{"formula": "hexagonal tantalum diboride", "xc": "r2SCAN", "stiffness matrix element C13 [GPa]": 209.0, "stiffness matrix element C33 [GPa]": 472.9, "stiffness matrix element C44 [GPa]": 218.9, "Poisson's ratio (Voigt–Reuss–Hill average)": 0.231, "isotropic aggregate VP [km/s]": 6.958, "transverse acoustic velocity vT in polycrystalline form [km/s]": 4.117}
{"formula": "BaSrZr₂As₄O₁₆", "sg": "C2/m, No. 12", "xc": "LDA", "calculated band gap Eg [eV]": 3.36}
{"formula": "CoNi₃Al₄", "sg": "P4/mmm, No. 123", "xc": "PBEsol", "atomic volume [Å^3/atom]": 11.6}
{"formula": "Pt5Ni4Cu", "sg": "P4/mmm", "xc": "PET-OMat-S (machine-learned potential)", "Hill-averaged shear modulus GH [GPa]": 79.10, "modulus of elasticity (Hill average) [GPa]": 210.4, "stiffness matrix element C11 [GPa]": 337.0, "stiffness matrix element C12 [GPa]": 136.3, "stiffness matrix element C13 [GPa]": 167.7, "stiffness matrix element C33 [GPa]": 248.5}
{"formula": "Ir₇Mn₂", "sg": "P3̄1m, No. 162", "xc": "PET-OMat-S (machine-learned potential)", "remark": "not the ground state", "formation energy per atom [eV/atom]": -0.10}
{"formula": "MnAu₅", "sg": "Cmmm, No. 65", "xc": "PBEsol", "atomic volume [Å^3/atom]": 16.6}
{"formula": "Ca2MnS3", "sg": "P-3m1", "xc": "r2SCAN", "remark": "not the ground state; without LO-TO splitting", "highest phonon wavenumber at q = 0 (without LO–TO splitting) [1/cm]": 328}
{"formula": "SrMgZnF₆", "sg": "P312, No. 149", "case": "under biaxial strain of -1% in the (0001) plane", "xc": "HSE06", "calculated band gap Eg [eV]": 7.77}